Calculated properties

Pb2SSe2Sn [Imm2]; r²SCAN; lowest optical phonon frequency at Γ (imaginary shown as negative): -44.65 1/cm